First-principles data

| compound | symmetry | experimental value | theory | me* [mₑ] |
|---|---|---|---|---|
| La5Te8Tl | No. 82 | - | r2SCAN meta-GGA | 0.91 |
| AsGePZn | No. 24 | - | r2SCAN meta-GGA | 0.19 |
| CaCu2O2 | No. 141 | - | r2SCAN meta-GGA | 0.28 |
| Br6CuLiTe | No. 146 | - | r2SCAN+D4 | 3.23 |
| TlNbS3 | Pnma | - | r2SCAN+rVV10 | 0.88 |
| N2NaPa | No. 166 | - | r2SCAN+rVV10 | 3.70 |
| As2FeLi4 | No. 28 | - | r2SCAN meta-GGA | 3.22 |
| Be3O4Sr | No. 190 | - | r2SCAN meta-GGA | 0.52 |
| LiReO4 | P-421m | - | r2SCAN meta-GGA | 3.99 |
| CuP3Si2 | No. 36 | - | r2SCAN+rVV10 | 0.39 |
| ordered W0.5Mo0.5Te1.5Se0.5 | No. 6 | - | r2SCAN meta-GGA | 0.58 |
| FeLa2O6Rh | No. 148 | - | r2SCAN+U | 3.21 |
| InBr (indium monobromide) | No. 225 | - | HSE06 with spin-orbit coupling where it matters | 0.32 |
| ordered GaI0.5Br0.5 | No. 38 | - | r2SCAN+D4 | 0.30 |
| B1 gallium mononitride | - | GaN (wurtzite, P63mc): electron mass 0.2 m_e (300 K) | r2SCAN meta-GGA | 0.25 |
| Br4CaPbSb2 | No. 11 | - | r2SCAN+rVV10 | 0.27 |
| YCuTe2 | P3m1 | - | r2SCAN+rVV10 | 0.55 |
| HfPtSn | No. 216 | - | r2SCAN+rVV10 | 0.75 |
| wurtzite cadmium monoxide | - | CdO (Fm-3m): electron mass 0.3 m_e | r2SCAN meta-GGA | 0.07 |
| BaLa2S4 | No. 122 | - | r2SCAN meta-GGA | 0.83 |
| ZnSe (zinc monoselenide) | - | electron mass 0.16 m_e (zone-centre band edge, estimated for 0 K) | r2SCAN meta-GGA | 0.13 |
| ClScTe | No. 59 | - | r2SCAN meta-GGA | 1.30 |
| WS4 | C2 | - | r2SCAN+D4 | 0.46 |
| cubic perovskite thallium manganese trichloride | No. 221 | - | r2SCAN+U+rVV10 | 0.44 |
| AsIMgSe2 | No. 12 | - | r2SCAN+rVV10 | 0.35 |
| GaPS4Zn4 | No. 82 | - | r2SCAN meta-GGA | 0.20 |
| YInS2 | R-3m | - | r2SCAN meta-GGA | 1.01 |
| GeO6PbTe | No. 149 | - | r2SCAN meta-GGA | 0.44 |
| INbTe4 | No. 2 | - | r2SCAN+D4 | 0.89 |
| CuGe2P3 | No. 36 | - | r2SCAN meta-GGA | 0.32 |
| I2Pb2Se | No. 166 | - | r2SCAN+rVV10 | 0.32 |
| GeKSb | No. 186 | - | r2SCAN+rVV10 | 0.23 |